DFT results

According to PET-OMat-S (machine-learned potential), NaO2V in C2/m (+2.4% biaxial strain in the (100) plane) has a strain energy per atom of 6.611 meV/atom and an average in-plane stress (tensile positive) of 4.021 GPa. According to GGA-PBEsol, Fe2Mn in P-3m1 (-3% biaxial strain in the (0001) plane) (remark: doubtful) has a strain energy per atom of 33.84 meV/atom. At the EAM (force field) level, CoFe14Ni in Cmmm (-1.5% biaxial strain in the (001) plane) shows a strain energy per atom of 5.773 meV/atom and an average in-plane stress (tensile positive) of -5.460 GPa. According to GGA-PBE, Hf3O8Zr in Amm2 (+3.6% shear strain between [010] and [100]) has a strain energy per atom of 7.675 meV/atom and a shearing stress (τ) of 5.977 GPa. According to GGA-PBEsol, 14H-silicon carbide (+1.6% uniaxial strain along [1-100], other dimensions held) has a strain energy per atom of 3.950 meV/atom and a uniaxial stress (+ tensile, − compressive) of 7.647 GPa. At the PET-OMAD-S (machine-learned potential) level, SSeZn2 in P3m1 (+2.4% biaxial strain in the (0001) plane, other dimensions held) shows a strain energy per atom of 11.55 meV/atom and an average in-plane stress (tensile positive) of 3.530 GPa. According to SevenNet-l3i5 (machine-learned potential), Li4CaN2 in I41/amd (+2.4% biaxial strain in the (001) plane, other dimensions held) has a strain energy per atom of 6.353 meV/atom and an average in-plane stress (tensile positive) of 3.069 GPa. According to PET-OMAD-S (machine-learned potential), Ba2ZrS4 in I4/mmm (+1% biaxial strain in the (001) plane) has a strain energy per atom of 2.131 meV/atom and an average in-plane stress (tensile positive) of 1.228 GPa. At the PBE+SOC level, K2HgO2 in I4/mmm (+1% uniaxial strain along [110]) shows a strain energy per atom of 0.382 meV/atom and a uniaxial stress (+ tensile, − compressive) of 0.536 GPa. According to DFT-LDA, Sn5S4Se in Immm (+1% biaxial strain in the (001) plane) has a strain energy per atom of 1.730 meV/atom and an average in-plane stress (tensile positive) of 1.159 GPa. According to PET-OMat-S+D3(BJ) (machine-learned potential), AlB5N6 in P3m1 (-1% uniaxial strain along [1-100]) has a strain energy per atom of 1.462 meV/atom and a uniaxial stress (+ tensile, − compressive) of -7.129 GPa. According to MACE-MPA-0 (machine-learned potential), Ni4SiSn3 in Pm (-1.5% biaxial strain in the (010) plane) has a strain energy per atom of 1.292 meV/atom and an average in-plane stress (tensile positive) of -0.929 GPa. According to WC, a sheet of Cd2ZnCl6 (+2.4% biaxial strain in its plane) has a strain energy per atom of 6.571 meV/atom and a mean in-plane stress (σxx + σyy)/2 (negative in compression) of 1.037 N/m. According to MACE-MPA-0 (machine-learned potential), NbSe5Ta in Cm (+3% uniaxial strain along [001]) has a strain energy per atom of 1.191 meV/atom and a uniaxial stress (+ tensile, − compressive) of 0.339 GPa. At the MACE-MPA-0 (machine-learned potential) level, Ge2HfO8Zr in I-4 (+1% biaxial strain in the (100) plane) shows a strain energy per atom of 2.332 meV/atom and an average in-plane stress (tensile positive) of 3.471 GPa. According to GGA-PBEsol, Cd2LaNaP4Zn2 in Pm (+2% uniaxial strain along [010]) has a strain energy per atom of 2.634 meV/atom and a uniaxial stress (+ tensile, − compressive) of 2.120 GPa. At the MACE-MPA-0 (machine-learned potential) level, NbVGa6 in C2/m (+6.75% shear strain between [100] and [010]) shows a strain energy per atom of 17.09 meV/atom and a shearing stress (τ) of 5.253 GPa. At the PET-OMAD-S (machine-learned potential) level, C3Si2 in I-4m2 (+3.6% shear strain between [110] and [001]) shows a strain energy per atom of 8.691 meV/atom and a shearing stress (τ) of 8.177 GPa. At the GGA-PBEsol level, AlCu2GaO4 in P-3m1 (+2.4% biaxial strain in the (10-10) plane) shows a strain energy per atom of 15.49 meV/atom and an average in-plane stress (tensile positive) of 9.532 GPa. According to PET-OMat-S (machine-learned potential), PSbScTa in P-6m2 (+2.4% uniaxial strain along [1-100], other dimensions held) has a strain energy per atom of 4.943 meV/atom and a uniaxial stress (+ tensile, − compressive) of 3.216 GPa. According to PET-OMat-S (machine-learned potential), brookite TiO2 in Pbca (-4.5% biaxial strain in the (001) plane) has a strain energy per atom of 44.48 meV/atom and an average in-plane stress (tensile positive) of -14.38 GPa. At the r²SCAN level, GeSi in P-6m2 (+1.6% biaxial strain in the (0001) plane, other dimensions held) shows a strain energy per atom of 7.343 meV/atom and an average in-plane stress (tensile positive) of 3.323 GPa. At the GGA-PBEsol level, O4RuW in P-42_1m (+1% biaxial strain in the (001) plane) shows a strain energy per atom of 2.913 meV/atom and an average in-plane stress (tensile positive) of 4.334 GPa. According to MACE-MPA-0 (machine-learned potential), CeLaZn4 in Imm2 (+0.75% biaxial strain in the (001) plane) has a strain energy per atom of 0.521 meV/atom and an average in-plane stress (tensile positive) of 0.498 GPa.